Calculations on SrPbZrTiO6 (Pm) with DFT-PBE (remark: doubtful: the cell and its end members may not have kept one structure) yield a mixing enthalpy with respect to Pmm2 Pb2ZrTiO6 and Pmm2 Sr2ZrTiO6 of -4.367 meV atom⁻¹.